Calculated properties

Crystal & Symmetry & Case & Method & Remark & ΔE_sub [eV] \\
\hline
MnFeCo2Ni4 & P-4m2 & substitutional Mo impurity at the Mn site (Mo_{Mn}), sublattice concentration 1/4 & r2SCAN+rVV10 & - & 0.8 \\
Sr3Sc4O9 & R3 & substitutional Y impurity at the Sr site (Y_{Sr}) (site 3 of 3), sublattice concentration 1/6 & DFT (LDA) & doubtful: it includes the strain energy of another functional's geometry & 0.4 \\
PbCd3Se2Te2 & Cm & substitutional As impurity at the Te site (As_{Te}) (next to 4 Cd), sublattice concentration 1/8 & DFT-HSE06 & doubtful: it includes the strain energy of another functional's geometry & 1.8 \\
In4NAs3 & P-4m2 & substitutional P impurity at the N site (P_{N}), sublattice concentration 1/4 & SevenNet-0+D3(BJ) (machine-learned potential) & - & -1.2 \\
Al2CO & R-3m & substitutional Sn impurity at the Al site (Sn_{Al}) (next to 6 C), sublattice concentration 1/16 & DFT-PBEsol & - & 4.4 \\
triclinic CaSi2O5 & - & substitutional Fe impurity at the Si site (Fe_{Si}) (site 5 of 5), sublattice concentration 1/8 & MS1 & doubtful: it includes the strain energy of another functional's geometry & 5.7 \\
K2AuSb & Cmcm & substitutional Mg impurity at the Au site (Mg_{Au}), sublattice concentration 1/8 & DFT-HSE06 & doubtful: it includes the strain energy of another functional's geometry & 1.0 \\
Sr3Cu2O7 & I4/mmm & Ba substituting for Sr (9-fold site), 1 in 12 & DFT-r2SCAN & - & 0.5 \\
ordered NbGa1.5Al1.5 & P-4m2 & substitutional Ta impurity at the Nb site (Ta_{Nb}), sublattice concentration 1/8 & DFT (LDA) & doubtful: it includes the strain energy of another functional's geometry & 0.5 \\
LaYSeS & R3m & substitutional Sc impurity at the Y site (Sc_{Y}), sublattice concentration 1/7 & DFT-r2SCAN & - & 0.6 \\
Ag2GaBSe4 & I-4 & substitutional Al impurity at the Ga site (Al_{Ga}), sublattice concentration 1/4 & DFT-PBEsol & - & -0.6 \\
ordered BaAg2Sb0.5As1.5 & C222 & substitutional Sn impurity at the As site (Sn_{As}) (5-fold site), sublattice concentration 1/9 & SevenNet-0 (machine-learned potential) & - & 0.2 \\